Calculated properties

amorphous InGaZnO4 of low density (5.24 g/cm³), O atom (bonded to 3 Ga; 3.57 Å from the defect) at interstitial H (charge -1; as H on metal; nearest metals In at 1.9 Å, In at 2.1 Å, Ga at 3.1 Å, Ga at 3.1 Å and Zn at 3.4 Å) by HSE06 on r2SCAN geometries (remark: such values missed their lab check; a learned potential made the glass; usually not the lowest form at this charge) → ¹⁷O NMR quadrupolar coupling parameter C_Q 6.44 MHz